First-principles data

Br6 Li2 Re1 (space group #148) was studied in BEEF-vdW (remark: not the ground state), where its E_form equals -1.04 eV per atom.

Within rVV10, C₂H₃CuClN (space group #11) is found to have an E_form of -0.16 eV per atom.

Within r2SCAN+rVV10, pyrite-type CoPS is found to have an E_form of -0.68 eV per atom.

Within MS1, Ba1 Cs2 F6 Sr1 (space group #225) is found to have an E_form of -3.40 eV per atom.

Within PET-OMat-S (machine-learned potential), Hg1 Mg2 S1 Te2 (space group #44) is found to have an E_form of -0.69 eV per atom.

Cu1 O1 Pd1 Sb1 (space group #129) was studied in MS-PBEl, where its E_form equals -0.29 eV per atom.

Within HSE06 hybrid DFT, Ni5PTe2 (space group I4/mmm) (remark: doubtful: it includes the strain energy of another functional's geometry) is found to have an E_form of -0.29 eV per atom.

Within HSE06 hybrid DFT, Mg3 N1 Zn1 (space group #221) (remark: doubtful: it includes the strain energy of another functional's geometry) is found to have an E_form of -0.29 eV per atom.

Hf2 Nb1 Rh6 Zn3 (space group #71) was studied in r2SCAN meta-GGA, where its E_form equals -0.79 eV per atom.

Within DFT-LDA, Pd2AgSn (space group Fm-3m) is found to have an E_form of -0.40 eV per atom.

In1 Li1 Sn1 (space group #216) was studied in DFT (PBEsol), where its E_form equals -0.15 eV per atom.

Au1 Br3 Rb4 (space group #65) was studied in PET-OMat-S (machine-learned potential), where its E_form equals -1.47 eV per atom.

Within PET-OMAD-S (machine-learned potential), Al1 Au1 Zr1 (space group #216) is found to have an E_form of -0.59 eV per atom.

Pt1 Sn1 Te4 (space group #74) was studied in PET-MAD-S 1.6 (machine-learned potential), where its E_form equals -0.28 eV per atom.

B2 C1 Mo1 Ta2 (space group #6) was studied in AM05 (remark: doubtful: it includes the strain energy of another functional's geometry), where its E_form equals -0.31 eV per atom.

Sr6In2GaSi3 (space group C2) was studied in HSE06 hybrid DFT, where its E_form equals -0.46 eV per atom.

As2 Br1 Cl1 Mg2 S4 (space group #8) was studied in MACE-MPA-0 (machine-learned potential), where its E_form equals -0.88 eV per atom.

Ca1 Nb1 O3 (space group #161) was studied in DFT-LDA (remark: doubtful: it includes the strain energy of another functional's geometry), where its E_form equals -3.19 eV per atom.

Ge1 Hf2 O8 Si1 (space group #119) was studied in DFT-LDA, where its E_form equals -3.30 eV per atom.

Within PET-MAD-S 1.6 (machine-learned potential), Nb1 Sb1 Zr1 (space group #139) is found to have an E_form of -0.59 eV per atom.

Within PBEsol+D3(BJ), Li12BiSb3 (space group Pm-3m) (remark: doubtful: it includes the strain energy of another functional's geometry) is found to have an E_form of -0.67 eV per atom.

As1 Fe2 P1 Te2 (space group #2) was studied in MACE-MPA-0 (machine-learned potential), where its E_form equals -0.26 eV per atom.

Bi1 O6 Sb1 Sr2 (space group #148) was studied in SCAN+rVV10, where its E_form equals -2.29 eV per atom.

Within vdW-DF3-opt1, Au1 Hf1 Sn1 (space group #216) is found to have an E_form of -0.26 eV per atom.

B4 Mo3 Zr1 (space group #25) was studied in optB86b-vdW (remark: doubtful: it includes the strain energy of another functional's geometry), where its E_form equals -0.59 eV per atom.

Within HSE06 hybrid DFT, Al1 C2 Ta2 Zr1 (space group #186) (remark: doubtful: it includes the strain energy of another functional's geometry) is found to have an E_form of -0.77 eV per atom.

Au6 In1 Sn1 (space group #187) was studied in r2SCAN meta-GGA, where its E_form equals -0.06 eV per atom.

Within DFT (PBEsol), Cu3PSe4 (space group P-43m) is found to have an E_form of -0.11 eV per atom.

In4 Ir1 La2 Pd1 (space group #38) was studied in SCAN (remark: doubtful: it includes the strain energy of another functional's geometry), where its E_form equals -0.77 eV per atom.

Within r2SCAN meta-GGA, Ce1 Sc1 Si1 (space group #139) (remark: doubtful: the cell isn't fully relaxed) is found to have an E_form of -0.64 eV per atom.

Ge3 S5 Se1 (space group #8) was studied in r2SCAN+rVV10 (remark: doubtful: it includes the strain energy of another functional's geometry), where its E_form equals -0.31 eV per atom.

Br1 Cs3 H3 K1 (space group #47) was studied in r2SCAN meta-GGA, where its E_form equals -0.67 eV per atom.